{"compound": "(110)-oriented zinc blende CTa surface", "system": "d_slab = 5.1 Å", "method": "DFT-PBEsol", "average nearest-neighbor distance ⟨d_NN⟩ [angstrom]": 2.030, "vertical distance between the film's topmost and bottommost nuclei [angstrom]": 3.587, "min. internuclear distance [angstrom]": 2.011}
{"compound": "(112̄0)-oriented BInPSb surface", "space_group": "P3m1", "system": "d_slab = 5.8 Å", "method": "DFT-PBEsol", "average nearest-neighbor distance ⟨d_NN⟩ [angstrom]": 2.143, "vertical distance between the film's topmost and bottommost nuclei [angstrom]": 4.292, "min. internuclear distance [angstrom]": 1.857}
{"compound": "(010)-oriented Mo₄Ta surface", "space_group": "Fmmm", "system": "d_slab = 4.5 Å", "method": "DFT (LDA)", "average nearest-neighbor distance ⟨d_NN⟩ [angstrom]": 2.540, "vertical distance between the film's topmost and bottommost nuclei [angstrom]": 2.366, "min. internuclear distance [angstrom]": 2.467}
{"compound": "thortveitite-type In2Ge2O7", "space_group": "C2/m", "system": "(110) surface, 10.6 Å film", "method": "DFT-PBE", "average nearest-neighbor distance ⟨d_NN⟩ [angstrom]": 1.847, "vertical distance between the film's topmost and bottommost nuclei [angstrom]": 9.926, "min. internuclear distance [angstrom]": 1.759}
{"compound": "(0001)-oriented C40 CrSi₂ surface", "system": "d_slab = 6.4 Å", "method": "DFT-PBE", "remark": "doubtful", "average nearest-neighbor distance ⟨d_NN⟩ [angstrom]": 2.418, "vertical distance between the film's topmost and bottommost nuclei [angstrom]": 4.350, "min. internuclear distance [angstrom]": 2.343}
{"compound": "(100)-oriented tetragonal OSZr surface", "space_group": "P4/nmm", "system": "d_slab = 19.9 Å", "method": "DFT-PBE", "average nearest-neighbor distance ⟨d_NN⟩ [angstrom]": 2.342, "vertical distance between the film's topmost and bottommost nuclei [angstrom]": 19.45, "min. internuclear distance [angstrom]": 2.018}
{"compound": "(112̄0)-oriented LiS₂Sc surface", "space_group": "P6̄m2", "system": "d_slab = 13.0 Å", "method": "DFT-PBEsol", "average nearest-neighbor distance ⟨d_NN⟩ [angstrom]": 2.465, "vertical distance between the film's topmost and bottommost nuclei [angstrom]": 11.64, "min. internuclear distance [angstrom]": 2.370}
{"compound": "(010)-oriented Si₂TiZr surface", "space_group": "Pmc2₁", "system": "d_slab = 5.1 Å", "method": "DFT (LDA)", "average nearest-neighbor distance ⟨d_NN⟩ [angstrom]": 2.489, "vertical distance between the film's topmost and bottommost nuclei [angstrom]": 4.173, "min. internuclear distance [angstrom]": 2.372}
{"compound": "(110)-oriented fcc Ni surface", "system": "d_slab = 11.2 Å", "method": "DFT-PBE", "average nearest-neighbor distance ⟨d_NN⟩ [angstrom]": 2.429, "vertical distance between the film's topmost and bottommost nuclei [angstrom]": 9.759, "min. internuclear distance [angstrom]": 2.392}
{"compound": "(0001)-oriented Au₂Ga₂In surface", "space_group": "P6₃/mmc", "system": "d_slab = 19.3 Å", "method": "DFT (r2SCAN)", "average nearest-neighbor distance ⟨d_NN⟩ [angstrom]": 2.641, "vertical distance between the film's topmost and bottommost nuclei [angstrom]": 17.37, "min. internuclear distance [angstrom]": 2.551}
{"compound": "MgZnSe2", "space_group": "P3m1", "system": "(11-20) surface, 6.1 Å film", "method": "DFT-PBEsol", "average nearest-neighbor distance ⟨d_NN⟩ [angstrom]": 2.431, "vertical distance between the film's topmost and bottommost nuclei [angstrom]": 4.489, "min. internuclear distance [angstrom]": 2.363}
{"compound": "(112̄0)-oriented Ga₂PSb surface", "space_group": "R3̄m", "system": "d_slab = 3.7 Å", "method": "DFT-PBE", "average nearest-neighbor distance ⟨d_NN⟩ [angstrom]": 2.454, "vertical distance between the film's topmost and bottommost nuclei [angstrom]": 2.717, "min. internuclear distance [angstrom]": 2.377}
{"compound": "In3Ga2PAs4", "space_group": "R3m", "system": "(11-20) surface, 4.2 Å film", "method": "DFT-PBE", "average nearest-neighbor distance ⟨d_NN⟩ [angstrom]": 2.486, "vertical distance between the film's topmost and bottommost nuclei [angstrom]": 2.842, "min. internuclear distance [angstrom]": 2.432}
{"compound": "Pt₃Ti", "system": "slab model of the (111) surface, approx. thickness 9 Å, In instead of the outermost Pt", "method": "DFT-PBEsol", "average nearest-neighbor distance ⟨d_NN⟩ [angstrom]": 2.682, "distance between the outermost atomic planes [angstrom]": 7.706, "distance from a substituted site to the nearest host atom in the film [angstrom]": 2.828}
{"compound": "InSbSeTe₂", "space_group": "R3m", "system": "isolated sheet, layer count 3", "method": "PBE+D3(BJ)", "average nearest-neighbor distance ⟨d_NN⟩ [angstrom]": 2.903, "distance between the outermost atomic planes [angstrom]": 25.90, "mean interlayer distance [angstrom]": 9.495}
{"compound": "MgZnSSe", "space_group": "R3m", "system": "(11-20) surface, 8.0 Å film", "method": "DFT-PBEsol", "average nearest-neighbor distance ⟨d_NN⟩ [angstrom]": 2.358, "vertical distance between the film's topmost and bottommost nuclei [angstrom]": 6.771, "min. internuclear distance [angstrom]": 2.242}
{"compound": "(101̄0)-oriented C₂TaTi surface", "space_group": "R3̄m", "system": "d_slab = 4.5 Å", "method": "DFT-PBEsol", "average nearest-neighbor distance ⟨d_NN⟩ [angstrom]": 2.029, "vertical distance between the film's topmost and bottommost nuclei [angstrom]": 3.406, "min. internuclear distance [angstrom]": 1.997}
{"compound": "α-Zr", "space_group": "P63/mmc", "system": "(11-20) surface, 8.1 Å film", "method": "DFT-PBE", "average nearest-neighbor distance ⟨d_NN⟩ [angstrom]": 3.045, "vertical distance between the film's topmost and bottommost nuclei [angstrom]": 6.149, "min. internuclear distance [angstrom]": 3.037}
{"compound": "(110)-oriented NbPdY surface", "space_group": "I4mm", "system": "d_slab = 9.1 Å", "method": "DFT-PBEsol", "average nearest-neighbor distance ⟨d_NN⟩ [angstrom]": 2.653, "vertical distance between the film's topmost and bottommost nuclei [angstrom]": 7.792, "min. internuclear distance [angstrom]": 2.454}
{"compound": "skippenite (Bi₂Se₂Te)", "space_group": "R3̄m", "system": "isolated sheet, layer count 2", "method": "r²SCAN+D3(BJ)", "average nearest-neighbor distance ⟨d_NN⟩ [angstrom]": 2.939, "distance between the outermost atomic planes [angstrom]": 17.22, "mean interlayer distance [angstrom]": 9.965}
{"compound": "(010)-oriented Au₃BiIn₂ surface", "space_group": "C2/m", "system": "d_slab = 8.1 Å", "method": "DFT-PBE", "average nearest-neighbor distance ⟨d_NN⟩ [angstrom]": 2.931, "vertical distance between the film's topmost and bottommost nuclei [angstrom]": 5.609, "min. internuclear distance [angstrom]": 2.772}
{"compound": "(112̄0)-oriented GaIn₄P₅ surface", "space_group": "R3m", "system": "d_slab = 8.3 Å", "method": "DFT-PBE", "average nearest-neighbor distance ⟨d_NN⟩ [angstrom]": 2.496, "vertical distance between the film's topmost and bottommost nuclei [angstrom]": 6.855, "min. internuclear distance [angstrom]": 2.344}
{"compound": "Al2PSb", "space_group": "R3m", "system": "(11-20) surface, 16.6 Å film", "method": "DFT-PBE", "average nearest-neighbor distance ⟨d_NN⟩ [angstrom]": 2.452, "vertical distance between the film's topmost and bottommost nuclei [angstrom]": 15.65, "min. internuclear distance [angstrom]": 2.340}
{"compound": "(001)-oriented orthorhombic GePt surface", "system": "d_slab = 6.1 Å", "method": "DFT-PBEsol", "average nearest-neighbor distance ⟨d_NN⟩ [angstrom]": 2.499, "vertical distance between the film's topmost and bottommost nuclei [angstrom]": 5.156, "min. internuclear distance [angstrom]": 2.470}